Calculated properties

Mn8Si2B3 (space group Pmmn), (001) surface | DFT-r2SCAN (remark: on the Mn side of (001), next to Mn) | r2SCAN activation energy for dissociation of adsorbed N2: 0.86 eV | r2SCAN dissociative adsorption energy of N2 (adjacent fragments): -1.99 eV | N2 dissociation TS energy (r2SCAN): -0.10 eV